Computed values

formula  case  method  remark  distance from Sn to its nearest bonded O neighbour [Å]  longest Sn–O bond length [Å]  bond length between surface Sn and adsorbate O [Å]
surface-fluorinated rutile SnO₂(110) (4.7 F_t and 4.7 F_br per nm²)  surface Sn atom (bonded to 5 O, and to O of the adsorbate; 1.9 Å below the adsorbate-free surface's top heavy atom) beside reacted MoO2Cl2 (turned into Cl2FMoO2 (with F from the slab, on F and Sn)), adsorbed at an areal density of 0.78/nm²  r2SCAN+rVV10  other products may be lower  2.09  2.10  1.95